DFT results

## aminated monoclinic HfO2(001), with 3.8 bridging NH2 and 3.8 bridging OH per nm², Cl atom (bonded to Hf, and to Hf of the surface; accepting an H bond from N; one of 2 alike) of intact adsorbed HfCl4, coverage 0.95 per nm²
r²SCAN+rVV10 results
remark: the surface is metastable, as it has a lower form
bond length Cl-Hf: 2.46 Å
bond length Cl-Hf (to the surface): 3.12 Å
hydrogen-bond length from H to its acceptor (accepted from N): 2.28 Å
height above the adsorbate-free surface's top heavy atom: 1.3 Å

## bare Si0.5Ge0.5(100) slab with surface dimers buckled in a p(2 × 2) pattern, Cl atom (bonded to Hf; one of 2 alike) of intact adsorbed HfCl4, coverage 0.82 per nm²
r²SCAN+rVV10 results
remark: one random arrangement of the alloy
bond length Cl-Hf: 2.32 Å
height above the adsorbate-free surface's top heavy atom: 3.5 Å